Compound & Space group & Theory & Remark & Result & experimental value \\
\hline
SrSn4Te5 & Immm & r²SCAN and r²SCAN+rVV10 & has imaginary modes & ε$_∞$ 28.5; refractive index (RI) 5.34; Δn 1.087; below-bandgap Fresnel reflectance 0.468; electronic polarizability α$_e$ 70.9 Å³ per formula unit; frequency of the highest polar LO mode 169 cm^-1 & - \\
BaSO4 & Cmcm & r²SCAN & - & ε$_∞$ 2.46; ionic dielectric constant 4.26; refractive index (RI) 1.57; Δn 0.054; below-bandgap Fresnel reflectance 0.049; electronic polarizability α$_e$ 7.98 Å³ per formula unit & BaSO4 (baryte, Pnma): refractive index = 1.648 (at 589.3 nm, birefringent), size of the birefringence = 0.012 (single crystal, at 589 nm) \\
K$_3$NaFeCl$_6$ & C2/m, no. 12 & HSE06 & - & ε$_∞$ 2.39; refractive index (RI) 1.55; Δn 0.007; below-bandgap Fresnel reflectance 0.046; electronic polarizability α$_e$ 23.4 Å³ per formula unit & K3NaFeCl6 (rinneite, R-3c): size of the birefringence = 0.001 (single crystal, at 589 nm); K3NaFeCl6 (rinneite): refractive index = 1.589 (at 589 nm, single listed index) \\
Sr2LaSbO6 & R-3 & HSE06 & - & ε$_∞$ 3.60; refractive index (RI) 1.90; Δn 0.035; below-bandgap Fresnel reflectance 0.096; electronic polarizability α$_e$ 16.9 Å³ per formula unit & - \\
Cs$_2$TaCl$_6$ & Fm$\bar{3}$m, no. 225 & HSE06 & - & ε$_∞$ 3.01; refractive index (RI) 1.73; Δn 0.000; below-bandgap Fresnel reflectance 0.072; electronic polarizability α$_e$ 25.5 Å³ per formula unit & - \\
ZnMn$_3$O$_7$ & R$\bar{3}$, no. 148 & r²SCAN+U and HSE06 & - & ε$_∞$ 5.68; ionic dielectric constant 6.92; refractive index (RI) 2.38; Δn 0.752; below-bandgap Fresnel reflectance 0.167; electronic polarizability α$_e$ 17.1 Å³ per formula unit & - \\
defect chalcopyrite mercury thiogallate & - & r²SCAN & - & ε$_∞$ 6.06; ionic dielectric constant 5.19; refractive index (RI) 2.46; Δn 0.064; below-bandgap Fresnel reflectance 0.178; electronic polarizability α$_e$ 24.0 Å³ per formula unit & refractive index = 2.337 (at 10400 nm, along c, 298 K), size of the birefringence = 0.06 (defect chalcopyrite, approximate) \\
Ba$_3$CaRuO$_6$ & R$\bar{3}$c, no. 167 & r²SCAN and HSE06 & has imaginary modes & ε$_∞$ 4.31; refractive index (RI) 2.08; Δn 0.033; below-bandgap Fresnel reflectance 0.122; electronic polarizability α$_e$ 22.3 Å³ per formula unit; frequency of the highest polar LO mode 589 cm^-1 & - \\
Ba$_2$ZnBiP & P2$_1$/m, no. 11 & r²SCAN and r²SCAN+rVV10 & - & ε$_∞$ 10.4; ionic dielectric constant 8.67; refractive index (RI) 3.23; Δn 0.970; below-bandgap Fresnel reflectance 0.278; electronic polarizability α$_e$ 31.3 Å³ per formula unit & - \\
Sr$_2$LaV$_3$O$_9$ & C2/m, no. 12 & r²SCAN+U and HSE06 & has imaginary modes & ε$_∞$ 6.33; refractive index (RI) 2.52; Δn 0.270; below-bandgap Fresnel reflectance 0.186; electronic polarizability α$_e$ 26.7 Å³ per formula unit; frequency of the highest polar LO mode 824 cm^-1 & - \\
BaYAgSeS$_2$ & Cmcm, no. 63 & r²SCAN and r²SCAN+rVV10 & - & ε$_∞$ 6.02; ionic dielectric constant 10.2; refractive index (RI) 2.45; Δn 0.145; below-bandgap Fresnel reflectance 0.177; electronic polarizability α$_e$ 22.6 Å³ per formula unit & - \\
Na$_4$Ni(P$_2$O$_7$)F$_2$ & Imma, no. 74 & HSE06 & - & ε$_∞$ 2.22; refractive index (RI) 1.49; Δn 0.007; below-bandgap Fresnel reflectance 0.039; electronic polarizability α$_e$ 14.1 Å³ per formula unit & - \\
AgCuS & Cmcm & r²SCAN & - & ε$_∞$ 9.98; ionic dielectric constant 2.76; refractive index (RI) 3.16; Δn 0.422; below-bandgap Fresnel reflectance 0.270; electronic polarizability α$_e$ 9.84 Å³ per formula unit & - \\
HgBeSe$_2$ & Pna2$_1$, no. 33 & HSE06 & - & ε$_∞$ 7.24; refractive index (RI) 2.69; Δn 0.119; below-bandgap Fresnel reflectance 0.210; electronic polarizability α$_e$ 14.4 Å³ per formula unit & - \\
LuOBr & P4/nmm & HSE06 & - & ε$_∞$ 3.90; refractive index (RI) 1.97; Δn 0.147; below-bandgap Fresnel reflectance 0.107; electronic polarizability α$_e$ 6.82 Å³ per formula unit & - \\
MgMnVF$_6$ & P4$_2$nm, no. 102 & HSE06 & - & ε$_∞$ 2.20; refractive index (RI) 1.48; Δn 0.027; below-bandgap Fresnel reflectance 0.038; electronic polarizability α$_e$ 7.48 Å³ per formula unit & - \\